* hydroxylated (001) surface of anatase TiO2, bearing 4.7 terminal OH groups per square nanometre, reaction O-Ti(OMe)3* + H2O → O-Ti(OH)(OMe)2* + MeOH (co-reactant's ligand exchange; following O-H* + Ti(OMe)4 → O-Ti(OMe)3* + MeOH; the grafted Ti is bonded to one O and one OH of the surface), 1.28 nm² supercell: r2SCAN+rVV10 (remark: the saddle covers only a later part of the step) d(Ti–O) at the TS (bond formed) 2.04 angstrom, distance between H and O at the transition state, the shorter of two bonds the reaction forms 0.97 angstrom, distance between H and O at the transition state, the longer of two bonds the reaction forms 1.16 angstrom, TS bond length of the shorter of the two O–H bonds that are cleaved 1.24 angstrom, transition-state interatomic distance of the O–H bond broken in the reaction, larger of two values 3.90 angstrom, TS bond length of the shorter of the two Ti–O bonds that are cleaved 2.19 angstrom